First-principles data

crystal, symmetry, case, theory, result
Rb2NaCe3S6, C2/m, -, PET-OMat-S (machine-learned potential), transverse sound velocity v_t of the polycrystalline aggregate 2.314 km/s; Debye temperature (elastic) 249.3 K
NiAuPb2, No. 164, "(10-10) biaxial strain, ε_∥ = -3.6%, ε_⊥ = 0", DFT (PBEsol), lowest Γ-point phonon frequency excluding acoustic modes (imaginary reported as negative) 90.59 cm-1